Simulation summary

An O atom (bonded to 3 In and 1 Zn; 2.61 Å from the defect) at an O vacancy holding one H (charge +1; as H on metal; the missing O was bonded to 4 In; nearest metals In at 2.1 Å, In at 2.2 Å, In at 2.8 Å, Zn at 3.2 Å and In at 3.2 Å) in amorphous In-Zn oxide (In:Zn = 1:1) was studied in HSE06 on r²SCAN geometries (remark: such values missed their lab check; a learned potential made the glass; includes a lasting rearrangement of the glass), where its ¹⁷O quadrupole coupling C_Q (eQV_zz/h) equals 3.46 MHz.
NH3 adsorption on NH2- and H-covered Si(100)-2×1, one NH2 and one H per dimer, all NH2 on the same side of the row (coverage 0.85 per nm², intact) was studied in rev-vdW-DF2//r²SCAN+rVV10 (remark: not checked against measurements), where its adsorption energy E_ads (negative = exothermic) equals -0.40 eV.